First-principles data

With DFT (r2SCAN), we obtain for Co₅SiB₂ (I4/mcm, tetragonal) an unscreened free-carrier plasma energy ħω_p of 3.54 eV, a lowest bare plasma energy over all polarisations of 3.38 eV, a lowest plasmon energy of 23.45 eV, an opaque-surface solar absorptance α_sol of 44 %, a light transmittance τ_v of a 10 nm layer of 23 % and a bandwidth of hyperbolic dispersion of 0.00 eV.